DFT results

According to HSE06 hybrid DFT, Ga on Si's site near the interface of Si3N4 on the polar faces of Al0.25Ga0.75N (2.8 Å into the amorphous Si3N4 from interface 2, the N face, (000-1), of Al0.25Ga0.75N against Si3N4, at a site bonded to 4 N) (remark: one site in one model; this method missed its lab check) has an isotropic 14N hyperfine splitting constant of the atom bearing the most spin density, in the 0 charge state of 25.2 MHz.
According to HSE06 hybrid DFT, an O vacancy with added NH near the interface of amorphous SiO2 on amorphous InGaZnO4 (0.3 Å into the amorphous SiO2 from interface 1) (remark: one site in one model; the passivant doesn't stay bonded at the defect; this method missed its lab check) has an isotropic 14N hyperfine splitting constant of the atom bearing the most spin density, in the +1 charge state of 31.5 MHz.
At the HSE06 hybrid DFT level, near-interface N_O plus H in an a-HfO2/a-InGaZn4O7 stack (2.7 Å into the amorphous InGaZn4O7 from interface 1) (remark: one site in one model; the passivant doesn't stay bonded at the defect; its depth differs with its charge; this method missed its lab check) shows an isotropic 14N hyperfine splitting constant of the atom bearing the most spin density, in the +5 charge state of 57.2 MHz.
At the HSE06 hybrid DFT level, a Ga vacancy with added 2 H near the interface of Al2O3 on GaN(0001) (0.8 Å into the GaN from interface 1, the Ga face, (0001), of GaN against Al2O3) (remark: one site in one model; this method missed its lab check) shows an isotropic 14N hyperfine splitting constant of the atom bearing the most spin density, in the +4 charge state of 22.8 MHz.
According to HSE06 hybrid DFT, a vacancy on the Ga site near the interface of SiO2 on both polar surfaces of Al0.25Ga0.75N (5.8 Å into the Al0.25Ga0.75N from interface 1, the metal face, (0001), of Al0.25Ga0.75N against SiO2, at a site bonded to 4 N) (remark: one site in one model; a broken-symmetry spin state; this method missed its lab check) has an isotropic 14N hyperfine splitting constant of the atom bearing the most spin density, in the 0 charge state of 33.9 MHz.
At the HSE06 hybrid DFT level, an O vacancy with added NH near the interface of orthorhombic HfO2(100) on amorphous SiO2 (0.7 Å into the orthorhombic HfO2 from interface 1) (remark: one site in one model; this method missed its lab check) shows an isotropic 14N hyperfine splitting constant of the atom bearing the most spin density, in the +1 charge state of 27.9 MHz.
According to HSE06 hybrid DFT, near-interface N_O plus H in an a-Al2O3/a-InGaZnO4 stack (0.2 Å into the amorphous InGaZnO4 from interface 1) (remark: one site in one model; the passivant doesn't stay bonded at the defect; this method missed its lab check) has an isotropic 14N hyperfine splitting constant of the atom bearing the most spin density, in the +1 charge state of 26.7 MHz.
At the HSE06 hybrid DFT level, an O vacancy with 2 N in place of 2 O beside it near the interface of SiO2 on the polar faces of GaN (0.7 Å into the amorphous SiO2 from interface 1, the Ga face, (0001), of GaN against SiO2) (remark: one site in one model; the defect moves or rebonds away from this site; this method missed its lab check) shows an isotropic 14N hyperfine splitting constant of the atom bearing the most spin density, in the +1 charge state of 29.0 MHz.
According to HSE06 hybrid DFT, a near-interface N dangling bond back-bonded to three Ga atoms in Si<sub>3</sub>N<sub>4</sub>/GaN(1-100) (0.8 Å deep in GaN, measured from interface 1) (remark: one site in one model; the carrier is trapped on other atoms nearby; this method missed its lab check) has an isotropic 14N hyperfine splitting constant of the atom bearing the most spin density, in the 0 charge state of 20.2 MHz.